RPBE ΔSCF on r²SCAN+rVV10 geometries run on bare cubic TaN(100), distorted, C atom (bonded to H and 2 C; one of 4 alike) of intact adsorbed benzotriazole, coverage 0.65 per nm² (remark: its lab check passed, but had no case like this; the thin slab distorts; the surface is metastable, as it has a lower form; the slab is probably too thin, so it may be 0.4 eV off) finished: BE(C 1s) relative to the Fermi edge with single-line experimental calibration = 284.85 eV
PBEsol ΔSCF on r²SCAN+rVV10 geometries run on pristine platinum (111) substrate, C atom (in C2H6Ga; bonded to 3 H and Ga; one of 2 alike) of the adsorbed product of the step GaMe3 → GaMe2* + Me*, adsorbed at an areal density of 0.94/nm² (remark: its lab check passed, but had no case like this; the program warned about the relaxation's electronic state; the product may have lower forms) finished: BE(C 1s) relative to the Fermi edge with single-line experimental calibration = 282.62 eV
PBEsol ΔSCF on r²SCAN+rVV10 geometries run on hydroxyl-covered (0001) face of alpha-Al₂O₃ bearing 15.3 bridged OH groups per square nanometre, C atom (bonded to 2 H, O and C; C-O 1.40 Å, C-C 1.52 Å) of intact adsorbed Ti(OEt)4, adsorbed at an areal density of 0.73/nm² (remark: its lab check passed, but had no case like this) finished: C 1s binding energy (referenced to the vacuum level of the adsorbate-free surface, calibrated to one measured line) = 291.60 eV
PBEsol ΔSCF on r²SCAN+rVV10 geometries run on silanol-terminated SiO₂ (α-cristobalite, (101) face) with 4.9 single ≡Si–OH sites per nm², C atom (in C6H17HfN2S; bonded to 2 H, N and C; one of 2 alike) of the adsorbed product of the step O-Hf(NEtMe)3* + H2S → O-Hf(NEtMe)2(SH)* + HNEtMe (earlier: Hf(NEtMe)4 binds at O-H and loses NEtMe as HNEtMe), adsorbed at an areal density of 0.61/nm² (remark: its lab check passed, but had no case like this; the product may have lower forms) finished: C 1s binding energy (referenced to the vacuum level of the adsorbate-free surface, calibrated to one measured line) = 290.56 eV
HSE06 ΔSCF on r²SCAN+rVV10 geometries run on hydroxylated monoclinic ZrO₂(-111) surface (4.5 bridging OH/nm²), C atom (in C6H17HfN2O; bonded to 2 H, N and C; one of 2 alike) of the adsorbed product of the step O-Hf(NEtMe)3* + H2O → O-Hf(NEtMe)2(OH)* + HNEtMe (earlier: Hf(NEtMe)4 binds at O-H and loses NEtMe as HNEtMe), adsorbed at an areal density of 0.75/nm² (remark: its lab check passed, but had no case like this; the product may have lower forms) finished: C 1s binding energy (referenced to the vacuum level of the adsorbate-free surface, calibrated to one measured line) = 290.37 eV
HSE06 ΔSCF on r²SCAN+rVV10 geometries run on clean β-Si₃N₄(0001) surface, C atom (bonded to H and 2 C; one of 4 alike) of intact adsorbed ZrCp(NMe2)3, adsorbed at an areal density of 0.67/nm² (remark: its lab check passed, but had no case like this; the surface is metastable, as it has a lower form; partly dissociated, with a bond stretched by over 18%) finished: C 1s binding energy (referenced to the vacuum level of the adsorbate-free surface, calibrated to one measured line) = 289.10 eV
r²SCAN ΔSCF on r²SCAN+rVV10 geometries run on unpassivated Si(111) surface in the 2×2 adatom–rest-atom structure, C atom (bonded to 3 H and C) of intact adsorbed EtSH, adsorbed at an areal density of 0.65/nm² (remark: its lab check passed, but had no case like this; the real surface's full reconstruction is left out; at best metastable, as a reacted form is lower) finished: C 1s binding energy (referenced to the vacuum level of the adsorbate-free surface, calibrated to one measured line) = 290.52 eV
r²SCAN ΔSCF on r²SCAN+rVV10 geometries run on 0.5 ML O(3-fold hollow)/W(110)-(2×1), C atom (in C2H6N; bonded to 3 H and N; one of 2 alike) of the adsorbed product of the step SiMe3(NMe2) → SiMe3* + NMe2*, adsorbed at an areal density of 0.88/nm² (remark: its lab check passed, but had no case like this; the product may have lower forms) finished: BE(C 1s) relative to the Fermi edge with single-line experimental calibration = 285.18 eV
HSE06 ΔSCF on r²SCAN+rVV10 geometries run on (100)-oriented Si₀.₅Ge₀.₅ in the 2×1 dimer reconstruction with one chemisorbed H at every dimer atom, C atom (in C4H10AlO; bonded to 3 H and Al) of the adsorbed product of the step Si-H* + AlMe2(OiPr) → Si-AlMe(OiPr)* + CH4, adsorbed at an areal density of 0.82/nm² (remark: its lab check passed, but had no case like this; one random arrangement of the alloy; the product may have lower forms) finished: C 1s binding energy (referenced to the vacuum level of the adsorbate-free surface, calibrated to one measured line) = 288.33 eV
RPBE ΔSCF on r²SCAN+rVV10 geometries run on clean (001) face of TiSi₂ in the C54 structure, C atom (in C2H6Al; bonded to 3 H and Al) of reacted AlHMe2 (split into C2H6Al (on Si and Ti) and H (on Si and Ti)), adsorbed at an areal density of 0.64/nm² (remark: its lab check passed, but had no case like this; the thin slab distorts; the surface is metastable, as it has a lower form; other products may be lower) finished: BE(C 1s) relative to the Fermi edge with single-line experimental calibration = 284.13 eV
PBEsol ΔSCF on r²SCAN+rVV10 geometries run on HfO₂(-111) (monoclinic, fluorinated, F coverage 18.3 nm⁻²), C atom (bonded to 3 H and C, and to Hf of the surface) of intact adsorbed AlMe2(OiPr), adsorbed at an areal density of 0.76/nm² (remark: its lab check passed, but had no case like this; the surface is metastable, as it has a lower form; a bond of the surface opens) finished: C 1s binding energy (referenced to the vacuum level of the adsorbate-free surface, calibrated to one measured line) = 292.22 eV
PBEsol ΔSCF on r²SCAN+rVV10 geometries run on clean Ge(100)-p(2×2) surface with asymmetric dimers, C atom (bonded to H, 2 C and Zr; one of 5 alike) of intact adsorbed ZrCp(NMe2)3, adsorbed at an areal density of 0.78/nm² (remark: its lab check passed, but had no case like this; less sure, as electrons probably drifted into a level that the hole pulls down) finished: C 1s binding energy (referenced to the vacuum level of the adsorbate-free surface, calibrated to one measured line) = 290.80 eV
r²SCAN ΔSCF on r²SCAN+rVV10 geometries run on pristine copper (100) substrate, C atom (in C6H16NSi; bonded to H, N and 2 C; one of 2 alike) of reacted SiH3(NiPr2) (split into C6H16NSi (on Cu) and H (on Cu)), adsorbed at an areal density of 0.99/nm² (remark: its lab check passed, but had no case like this; other products may be lower; the hole is probably overscreened in this small cell) finished: BE(C 1s) relative to the Fermi edge with single-line experimental calibration = 285.57 eV
RPBE ΔSCF on r²SCAN+rVV10 geometries run on pristine ruthenium (0001) substrate, C atom (bonded to O and Cr, and to 3 Ru of the surface; one of 3 alike) of intact adsorbed Cr(CO)6, adsorbed at an areal density of 0.99/nm² (remark: its lab check passed, but had no case like this; at best metastable, as a reacted form is lower) finished: BE(C 1s) relative to the Fermi edge with single-line experimental calibration = 285.24 eV
r²SCAN ΔSCF on r²SCAN+rVV10 geometries run on amorphous InGaZnO₄ bearing 6.9 OH groups per square nanometer, C atom (in C2H7O3Sn; bonded to 3 H and O; one of 2 alike) of the adsorbed product of the step O-Sn(OMe)3* + H2O → O-Sn(OH)(OMe)2* + MeOH (earlier: Sn(OMe)4 monomer binds at O-H and loses OMe as MeOH), adsorbed at an areal density of 0.86/nm² (remark: its lab check passed, but had no case like this; one small patch, and a learned potential made the glass; the surface is metastable, as it has a lower form; the product may have lower forms) finished: C 1s binding energy (referenced to the vacuum level of the adsorbate-free surface, calibrated to one measured line) = 290.97 eV
r²SCAN ΔSCF on r²SCAN+rVV10 geometries run on TiN(111) slab capped by a complete O plane in place of the next N plane, with one O–H bond per three capping O atoms, C atom (in CHF2; bonded to H and 2 F, and to O of the surface) of reacted CF2 (turned into CHF2 (with H from the slab, on O)), adsorbed at an areal density of 1.08/nm² (remark: its lab check passed, but had no case like this; an idealized termination; other products may be lower) finished: BE(C 1s) relative to the Fermi edge with single-line experimental calibration = 291.52 eV
PBEsol ΔSCF on r²SCAN+rVV10 geometries run on AlN(0001) with 3/4 ML of F (1 ML = one per top-layer Al atom), C atom (bonded to 3 H and C; C-C 1.57 Å) of intact adsorbed ZnEt2, adsorbed at an areal density of 1.00/nm² (remark: its lab check passed, but had no case like this; the slab has an unscreened polarization field; the slab's own field lowers the top's lines by roughly 0.55 eV against the substrate's; at best metastable, as a reacted form is lower; a bond of the surface opens) finished: C 1s binding energy (referenced to the vacuum level of the adsorbate-free surface, calibrated to one measured line) = 291.11 eV
HSE06 ΔSCF on r²SCAN+rVV10 geometries run on clean anatase TiO₂(101), C atom (bonded to 3 H and In; one of 3 alike) of intact adsorbed InMe3, adsorbed at an areal density of 0.86/nm² (remark: its lab check passed, but had no case like this) finished: C 1s binding energy (referenced to the vacuum level of the adsorbate-free surface, calibrated to one measured line) = 288.38 eV